tetragonal AgHfTi (P4/nmm) | optB88-vdW (remark: doubtful: it includes the strain energy of another functional's geometry) | ΔH_f: -0.1 eV atom⁻¹